[r2SCAN meta-GGA] InGaZnO4 in a low-density amorphous state at 5.24 g/cm³, O atom (bonded to 2 Ga; 2.90 Å from the defect) at an O vacancy (charge 0; the missing O was bonded to 1 In, 1 Ga and 1 Zn; nearest metals Ga at 1.5 Å, Zn at 1.7 Å, In at 2.3 Å, Zn at 3.0 Å and Zn at 3.2 Å) (remark: not checked against measurements; a learned potential made the glass; the structure isn't a minimum in HSE06; with the core hole its sign may differ): initial-state contribution to the O 1s binding energy shift from the average over O atoms in the defect-free film = -0.56 eV, initial-state chemical shift of the O 1s XPS binding energy from the same atom's defect-free value = 0.17 eV